LaMgIn in Imma was studied in r²SCAN, where its resistivity times mean free path along worst axis equals 31.7 ×10⁻¹⁶ Ω m².

SrLaAuZn in P4mm was studied in r²SCAN, where its resistivity times mean free path along worst axis equals 40.0 ×10⁻¹⁶ Ω m².